{"formula": "Mg3WN4", "sg": "No. 31", "case": "reaction: release_N2", "xc": "the RPA on a reaction (on r2SCAN's orbitals, with some energies from r2SCAN+rVV10)", "remark": "with the correction of another form of a product", "RPA decomposition energy per N2 released [eV per molecule]": 1.72}
{"formula": "InN", "sg": "No. 216", "case": "reaction: release_N2", "xc": "the RPA on a reaction (on r2SCAN's orbitals, with some energies from r2SCAN)", "remark": "from its rivals", "RPA decomposition energy per N2 released [eV per molecule]": 0.16}